| crystal | symmetry | case | method | result |
|---|---|---|---|---|
| Cd3HgTe4 | P-43m | - | AMSET without the carriers' screening of phonons (r²SCAN's bands fitted to HSE06's, with spin-orbit coupling) | hole mobility at 600 K (AMSET) 22 cm2/V·s; maximum p-type power factor at 600 K from AMSET 10.3 μW/(cm K²); AMSET-predicted Seebeck coefficient α at n_h = 10¹⁹ cm⁻³ and T = 600 K 367 μV/K; figure of merit zT at 600 K and optimal hole doping, using an assumed value of κ_l 0.44; hole drift mobility along the second-best axis at T = 600 K from AMSET 22 cm2/V·s; intrinsic hole–polar-phonon scattering rate at 600 K 147.0 per ps |
| CaMg5P4 | P-3m1 | - | TASK | excess of the minimum direct energy gap over E_g (DFT, TASK functional) 0.98 eV |
| Fe5Ga3Ge2 | P4/mmm | no spin | r²SCAN | cell volume per atom 12 Å^3/atom |
| Na5AsS4Br2 | Amm2 | - | r²SCAN | high-frequency dielectric constant ε_∞ (r2SCAN) 3.27 |
| GdVO4 | I41/a | (112) surface | r²SCAN | specific surface energy 1.0 J/m2 |
| Sn5O6 | P21/c | - | r²SCAN+rVV10 | bulk modulus 34 GPa |
| Al3Ni4Mg | R-3m | - | r²SCAN | modulus of rigidity 74 GPa; Young's modulus 190 GPa |
| HgCu2SiSe4 | Pmn2_1 | - | r²SCAN | formation energy -0.4 eV/atom |